With DD-PBE0 on HSE06 geometries, we obtain for B substituting for C in 4H-SiC [P6$_3$mc] (4H polytype, charge +1, spin 1, on the quasi-cubic site of C, about Cs symmetry, nucleus: Si with 4 C at 1.88 to 1.90 Å, 3.21 Å from the atom with the most spin) (remark: the ground state is unsure; the isotropic part lacks core polarization) an isotropic ²⁹Si hyperfine coupling a of 5.46 MHz and an axial ²⁹Si hyperfine coupling b (A∥ = a + 2b) of 0.63 MHz. Calculations on O substituting for N complexed with Mg substituting for Si in beta-Si$_3$N$_4$ (charge +1, spin 1, on the N site with 3 Si at a mean 1.74 Å, about C1 symmetry, nucleus: Si with 4 N at 1.71 to 1.74 Å, 4.12 Å from the atom with the most spin) with HSE06 (remark: the isotropic part lacks core polarization) yield an isotropic ²⁹Si hyperfine coupling a of 13.3 MHz and an axial ²⁹Si hyperfine coupling b (A∥ = a + 2b) of 0.24 MHz. With DD-PBE0 on HSE06 geometries, we obtain for Co in an interstitial position complexed with Ge at a substitutional site in diamond cubic Si (charge +1, spin 1, about C2v symmetry, nucleus: Si with 4 Si at 2.36 to 2.39 Å and 1 Co at 2.75 Å, 2.75 Å from the atom with the most spin, mean of 4 alike) (remark: the isotropic part lacks core polarization) an isotropic ²⁹Si hyperfine coupling a of -8.13 MHz and an axial ²⁹Si hyperfine coupling b (A∥ = a + 2b) of -1.30 MHz. Calculations on F substituting for O complexed with As substituting for Si in quartz (SiO$_2$) [P3$_2$21] (charge +1, spin 1/2, about C1 symmetry, nucleus: Si with 4 O at 1.59 to 1.67 Å, 3.02 Å from the atom with the most spin) with PBEsol on HSE06 geometries (remark: this charge is never the stable one; the isotropic part lacks core polarization) yield an isotropic ²⁹Si hyperfine coupling a of 4.60 MHz and an axial ²⁹Si hyperfine coupling b (A∥ = a + 2b) of 0.33 MHz.